- α-cristobalite SiO2(101) with 4.9 single silanols per nm², band of the rock of CH3 bonded to Si (mixed with the antisymmetric Si-C stretch of CH3 bonded to Si; the 2nd highest in wavenumber of 3 such; 2 modes per cell) at the reacting site before the step O-SiMe3* + GaMe3 → O-GaMe2* + SiMe4 (earlier: SiMe3(NMe2) binds at O-H and loses NMe2 as HNMe2), 1.6 nm² cell: r2SCAN+rVV10 (remark: not checked against measurements) IR intensity per cell from the dynamic dipole normal to the surface 0.0 km/mol
- β-Si3N4(0001) with 6.0 NH2 and 6.0 NH per nm², band of the symmetric N-H stretch of weakly hydrogen-bonded NH2 bonded to Si (one mode per cell) at the reacting site after the step Ru(chd)(CO)3 → Ru(chd)(CO)2* + CO (chd = 1,3-cyclohexadiene), 1.5 nm² cell: r2SCAN+rVV10 (remark: not checked against measurements; the product may have lower forms) IR intensity per cell from the dynamic dipole normal to the surface 4.9 km/mol
- dimerized Si(100) slab (2×1 reconstruction, one terminal H per dimer atom), band of the skeletal bend at C bonded to three C and N (mixed with the rock of CH3 bonded to C; skeletal bend at Mo bonded to three N and Si; the higher in wavenumber of 2 such; one mode per cell) at the reacting site after the step Si-H* + Mo(NtBu)2(NMe2)2 → Si-Mo(NtBu)2(NMe2)* + HNMe2, in-plane cell area of 1.2 nm²: DFT-PBEsol (remark: not checked against measurements; the product may have lower forms) IR intensity per cell from the dynamic dipole normal to the surface 0.0 km/mol
- a-InGaZnO4 terminated by OH at an areal density of 6.9 nm⁻², band of the O-H stretch of hydrogen-bonded OH bonded to Ga and In (one mode per cell) at the reacting site after the step O-H* + O-AlCl2* → (O)2AlCl* + HCl (earlier: AlCl3 monomer binds at O-H and loses Cl as HCl), in-plane cell area of 1.2 nm²: r2SCAN+rVV10 (remark: not checked against measurements; one small patch, and a learned potential made the glass; other bonds also changed, which the equation doesn't show; the product may have lower forms) IR intensity per cell from the dynamic dipole normal to the surface 39 km/mol
- hydroxylated monoclinic HfO2(-111) with terminal and bridging OH densities of 2.3 and 2.3 nm⁻² respectively, band of the O-H stretch of hydrogen-bonded OH bonded to two Hf (the lower in wavenumber of 2 such; one mode per cell) at the reacting site after the step O-H* + MoF6 → O-MoF5* + HF, in-plane cell area of 1.3 nm²: r2SCAN+rVV10 (remark: not checked against measurements; other bonds also changed, which the equation doesn't show; the product may have lower forms) IR intensity per cell from the dynamic dipole normal to the surface 30 km/mol
- clean Ru(0001) surface, band of the O-C stretch of CH3 bonded to O (one mode per cell) at the reacting site before the step OMe* + H* → MeOH (earlier: MeOH dissociates at a bond to H), in-plane cell area of 1.0 nm²: DFT-PBEsol (remark: not checked against measurements) IR intensity per cell from the dynamic dipole normal to the surface 46 km/mol